First-principles data

Within PET-OMAD-S (machine-learned potential), ZrVMo$_{2}$N$_{4}$ (P2/m) (P2/m chemical order, 67% hetero-pairs) is found to have an energy difference ΔE with respect to the P2/m arrangement having 44% dissimilar-atom pairs of -9.043 meV per atom.